Calculations on NbTi2Si2Ge (space group P2/m) (+4.5% biaxial strain in the (001) plane, other dimensions held) with rSCAN yield a N(E) within ~0.2 eV of EF of 0.485 states/eV per atom.
With PBE, we obtain for VO2 (space group P42/mnm) (on the lattice of NbO2) a N(E) within ~0.2 eV of EF of 0.648 states/eV per atom, a spin polarization near EF of 99.81 % and a max. atomic spin moment ms of 1.098 Bohr magnetons.
With vdW-DF2, we obtain for PtIrNi2Si4 (space group Pm, no. 6) a N(E) within ~0.2 eV of EF of 0.275 states/eV per atom.
With PBEsol, we obtain for CaPb2Bi2 (space group P-3m1, no. 164) a N(E) within ~0.2 eV of EF of 0.440 states/eV per atom.
Calculations on Ca2TiMnO6 (space group P4/mmm, no. 123) with PBEsol (remark: not the ground state; doubtful) yield a N(E) within ~0.2 eV of EF of 0.069 states/eV per atom and a spin polarization near EF of 92.32 %.
Calculations on Nb6PtAu (space group Pm-3, no. 200) (ε_biax = -2.4% in the (001) plane) with PBE yield a N(E) within ~0.2 eV of EF of 1.199 states/eV per atom, a strain energy per atom of 29.39 meV atom⁻¹ and a ⟨σ∥⟩ (tension positive) of -11.16 GPa.
With SCAN, we obtain for C15 CaIr2 (space group Fd-3m) a N(E) within ~0.2 eV of EF of 1.014 states/eV per atom.
As measured, NdFeO3 (Pnma) at ambient pressure has an ordered moment of 4.57 μB (for Fe, 43 K). Calculations on NdFeO3 (space group Pm-3m, no. 221) (under an applied pressure of 10 GPa) with PBEsol (remark: not the ground state) yield a N(E) within ~0.2 eV of EF of 1.665 states/eV per atom, a spin polarization near EF of 56.98 % and a max. atomic spin moment ms of 2.994 Bohr magnetons.
With PBE+D3(BJ), we obtain for PtNiTe2 (space group R3m, no. 160) a N(E) within ~0.2 eV of EF of 0.515 states/eV per atom and an average electron speed at the Fermi level of 7.065 10⁵ m/s.
With PBEsol, we obtain for Hf2CuAl3 (space group Cm, no. 8) a N(E) within ~0.2 eV of EF of 0.367 states/eV per atom.
Calculations on Pt3PdGe2Si2 (space group Pm) (+0.8% uniaxial strain along [001]) with r²SCAN yield a N(E) within ~0.2 eV of EF of 0.240 states/eV per atom, a strain energy per atom of 0.463 meV atom⁻¹ and a uniaxial stress σ (positive in tension) of 1.301 GPa.
Calculations on purple plague (AuAl2) (under an applied pressure of 3 GPa) with rSCAN yield a N(E) within ~0.2 eV of EF of 0.285 states/eV per atom and an average electron speed at the Fermi level of 11.39 10⁵ m/s.